## ScAlN2 (space group Pm), neutral N vacancy (site 1 of 8), 32-atom cell, from the pure elements
r2SCAN+D3(BJ) results
remark: doubtful: it includes the strain energy of another functional's geometry
defect formation energy: 5.28 eV

## Ni2CoCu5Al8 (space group No. 38)
MACE-MPA-0 (machine-learned potential) results
transverse speed of sound in a polycrystal: 2.697 km/s
elastic Debye temperature: 388.6 K

## Zr3O (space group No. 182), Mo_{Zr}, sublattice concentration 1/18
r2SCAN meta-GGA results
density of states within about 0.4 eV of the Fermi level: 0.628 states/eV per atom

## VIr3 (space group No. 221), Zr_{V}, Zr doping level: 25%
r2SCAN meta-GGA results
density of states within about 0.4 eV of the Fermi level: 0.525 states/eV per atom

## Mg2Sn2P3As (space group No. 5), In_{Mg}, sublattice concentration 1/12
DFT (PBEsol) results
remark: doubtful
substitution energy: 1.21 eV

## LaAuGe (space group No. 187), (11-20)-oriented surface, 8.8 Å thick film
HSE06 hybrid DFT results
calculated band gap: 0.00 eV

## Sn2Ge3C (space group No. 8)
r2SCAN meta-GGA results
density of states within about 0.4 eV of the Fermi level: 0.136 states/eV per atom
shear modulus (Hill average): 44.82 GPa
Young's modulus (Hill average): 111.0 GPa
Poisson's ratio (Hill average): 0.238
longitudinal speed of sound in a polycrystal: 4.726 km/s
transverse speed of sound in a polycrystal: 2.772 km/s

## VMo (space group No. 227)
PET-OMAD-S (machine-learned potential) results
longitudinal speed of sound in a polycrystal: 5.804 km/s
transverse speed of sound in a polycrystal: 2.564 km/s
elastic Debye temperature: 356.7 K

## Sc4GeSe3 (space group I4/mmm), neutral Sc interstitial, 32-atom cell
r2SCAN meta-GGA results
largest shift of a host atom: 1.047 Å

## BaSrPt2Sn6 (space group No. 38)
HSE06 hybrid DFT results
energy of formation: -0.71 eV per atom

## Ca2Sr6NiPd (space group Amm2)
OFR2 results
remark: doubtful: it includes the strain energy of another functional's geometry
energy of mixing from CaSr3Pd and CaSr3Ni in the I4mm structure: 0.381 meV/atom

## Ba4TeI4 (space group No. 12), (110)-oriented surface, 9.2 Å thick film
HISS+SOC results
calculated smallest direct gap: 0.232 eV